Computed values

Formula, Symmetry, Theory, Result
Rb6PbF12, "R-3, rhombohedral", HSE06, calculated bandgap energy 0.0 eV
La3Ir2O, C2/c, r²SCAN, V_zz at the O nucleus 2.90 ×10²¹ V/m²; O-site field-gradient asymmetry parameter 0.33; size of the O NMR quadrupolar coupling C_Q 1.80 MHz; highest nuclear quadrupole resonance frequency of oxygen 0.528 MHz
Ba2InGa4Sn3, P-4m2, r²SCAN, interband imaginary permittivity ε″ at 3 eV 17; interband imaginary permittivity ε″ at 5 eV 4.9
NiAu2Zn2, C2/m, r²SCAN, "ħω_p (intraband, unscreened) 6.94 eV; lowest unscreened intraband plasma energy over electric-field directions 6.58 eV; negative of the ratio of the real to the imaginary part of the permittivity at 633 nm 0.36; solar absorptance of an opaque sample 32 %; daylight transmittance of a 10 nm film 23 %; spectral extent of optical hyperbolicity 0.00 eV"